Calculated properties

Calculations on NiAl (CsCl-type) Σ9[1-10](221) STGB with Mo on Ni sites (number of solute atoms per unit GB area = 1.35 nm⁻²) with DFT (r2SCAN) (remark: a lower structure may exist) yield a minimum Mo-Ni internuclear distance of 2.55 Å, a minimum Mo-Al internuclear distance of 2.56 Å, a net atomic charge of the Mo solute from Bader analysis of -1.96 e and a solute-induced expansion normal to the boundary (relative to the clean boundary) of 0.07 Å.